crystal & symmetry & system & measured & functional & remark & surface energy σ [J/m^2] \\
\hline
α-quartz SiO2 & P3121 & (0001) surface, 12.7 Å film & SiO2 (quartz, P3121): mean surface energy 0.78 J/m² (powder) & PET-OMAD-S (machine-learned potential) & - & 2.34 \\
LiBGeO$_4$ & I$\bar{4}$ & (100)-oriented surface, 9.0-Å-thick slab & - & SevenNet-0+D3(BJ) (machine-learned potential) & - & 1.65 \\
CdMgSSe & R3m & (11$\bar{2}$0)-oriented surface, 4.2-Å-thick slab & - & SevenNet-l3i5+D3(BJ) (machine-learned potential) & - & 0.53 \\
LuNbO$_4$ & P2$_1$ & (001)-oriented surface, 16.0-Å-thick slab & - & MACE-MPA-0 (machine-learned potential) & - & 1.94 \\
TaNiAl2 & I-4m2 & (100) surface, 5.7 Å film & - & vdW-DF2 & doubtful: it includes the strain energy of another functional's geometry & 1.66 \\
ε-Ag$_3$Sn & - & (100)-oriented surface, 9.6-Å-thick slab & - & PET-OMat-S (machine-learned potential) & - & 0.53 \\
CaHgSb & P$\bar{6}$2m & (10$\bar{1}$0)-oriented surface, 6.9-Å-thick slab & - & DFT (PBEsol) & - & 0.53 \\
ordered Mg$_{0.5}$Zn$_{0.5}$O & P4/mmm & (110)-oriented surface, 4.3-Å-thick slab & - & SevenNet-l3i5 (machine-learned potential) & - & 0.70 \\
HfZrO4 & P21/m & (010) surface, 5.4 Å film & - & DFT (PBE) & - & 1.58 \\
CdZnSe2 & R3m & (11-20) surface, 16.8 Å film & - & Stillinger-Weber (force field) & - & 0.82 \\
Ti$_3$Mo$_4$ & C2/m & (110)-oriented surface, 12.7-Å-thick slab & - & optB88-vdW & doubtful: it includes the strain energy of another functional's geometry & 2.73 \\
Zn$_2$PI & P3m1 & (11$\bar{2}$0)-oriented surface, 4.0-Å-thick slab & - & PET-OMat-S (machine-learned potential) & - & 0.16 \\
BiSb & R3m & (11$\bar{2}$0)-oriented surface, 4.5-Å-thick slab & - & PET-OMAD-S (machine-learned potential) & - & 0.29 \\
delta-TiH2 & Fm-3m & (111) surface, 12.8 Å film & - & DFT (r2SCAN) & doubtful: it includes the strain energy of another functional's geometry & 1.37 \\
ordered Sn$_{0.5}$Ge$_{0.5}$O$_2$ & P$\bar{4}$2$_1$m & (100)-oriented surface, 9.2-Å-thick slab & - & optB88-vdW & doubtful: it includes the strain energy of another functional's geometry & 1.10 \\
NaCl-type HoN & - & (001)-oriented surface, 4.8-Å-thick slab & - & DFT (LDA) & doubtful: it includes the strain energy of another functional's geometry & 1.39 \\
VMoN$_2$ & P$\bar{3}$m1 & (10$\bar{1}$0)-oriented surface, 9.6-Å-thick slab & - & DFT (PBE) & doubtful: it includes the strain energy of another functional's geometry & 2.08 \\
chalcopyrite AgGaSe$_2$ & - & (110)-oriented surface, 6.4-Å-thick slab & - & PBEsol+D3(BJ) & doubtful: it includes the strain energy of another functional's geometry & 0.57 \\
MnFeTe$_2$ & P$\bar{3}$m1 & (10$\bar{1}$0)-oriented surface, 10.6-Å-thick slab & - & DFT (LDA) & doubtful: it includes the strain energy of another functional's geometry & 0.91 \\
HfIn & Pnma & (010) surface, 6.1 Å film & - & DFT (PBE) & doubtful: it includes the strain energy of another functional's geometry & 1.23 \\
Ga$_2$AlAs$_3$ & Imm2 & (100)-oriented surface, 10.1-Å-thick slab & - & PBE+D3(BJ) & doubtful: it includes the strain energy of another functional's geometry & 0.90 \\
Ti$_2$AgCu & P4mm & (110)-oriented surface, 8.9-Å-thick slab & - & EAM (force field) & - & 1.31 \\
SiC & C2/m & (100)-oriented surface, 19.9-Å-thick slab & SiC (hexagonal, P63mc): mean surface energy 3 J/m² & DFT (r2SCAN) & - & 1.41 \\
ordered InTe$_{0.5}$S$_{0.5}$ & Pmn2$_1$ & (100)-oriented surface, 8.4-Å-thick slab & - & DFT (PBE) & doubtful: it includes the strain energy of another functional's geometry & 0.21 \\